First-principles data

formula, method, shortest Al–Zr bond length between adsorbate and surface [angstrom], shortest adsorbate-surface Al-Al bond length [angstrom], shortest Br–Al bond length between adsorbate and surface [angstrom], shortest Cl–Al bond length between adsorbate and surface [angstrom], d(Al–Br) in the adsorbate [angstrom], d(Al–C) in the adsorbate [angstrom]
Al(CH3)BrCl on the Al-terminated (110) surface of D0₂₃ ZrAl3, rev-vdW-DF2, 2.92, 2.98, 2.49, 2.35, 2.64, 1.97